DFT results

Within PBEsol on rescaled r2SCAN geometries, Cl trapped at a vacancy of C in Ti2CN [I41/amd] (remark: not checked against measurements; the lowest interstitial has a host atom off its site, which may take a high barrier to reach; in the undisturbed crystal it would dissolve less, bind to vacancies much more strongly and perhaps move faster; the small cell strains the interstitial, raising its energy; the lone vacancy reconstructs, with one N atom moved from its own site to a site of C) is found to have a log₁₀(N$_{vac}$/N$_{host}$) for a trapped Cl fraction of 0.5 at T = 100 °C of -72.7, a log₁₀(N$_{vac}$/N$_{host}$) for a trapped Cl fraction of 0.5 at T = 400 °C of -40.2 and a log₁₀(N$_{vac}$/N$_{host}$) for a trapped Cl fraction of 0.5 at T = 800 °C of -25.1.